DFT results

1. La2Cu2O5 [Cc, monoclinic]: r2SCAN+U magnetic moment 0.00 μB/atom
2. PaReN3 [Pnma, orthorhombic]: DFT-r2SCAN magnetic moment 0.00 μB/atom
3. MnPt2AsF3 [P-1, triclinic]: r2SCAN+rVV10 (remark: the magnetic order is undecided) magnetic moment 0.59 μB/atom
4. CsFeTi2O6 [Immm, orthorhombic]: r2SCAN+U+rVV10 magnetic moment 0.00 μB/atom
5. Tb2FeGa8 [P4/mmm, tetragonal]: DFT-r2SCAN (remark: 4f moments left out) magnetic moment 0.00 μB/atom
6. Cu2Ni4Se5 [P6_3/mmc, hexagonal]: r2SCAN+rVV10 magnetic moment 0.00 μB/atom
7. CoCuBe [P4/mmm]: DFT-PBEsol (remark: the magnetic order is undecided) magnetic moment 0.12 μB/atom
8. Nb3NiSi2 [Pmc2_1, orthorhombic]: DFT-r2SCAN magnetic moment 0.00 μB/atom